First-principles data

Calculations on orthorhombic TaWMo2P4 (space group Pmm2) with PET-MAD-S 1.6 (machine-learned potential) (remark: without LO-TO splitting) yield a highest phonon wavenumber at q = 0 (without LO–TO splitting) of 439 cm⁻¹.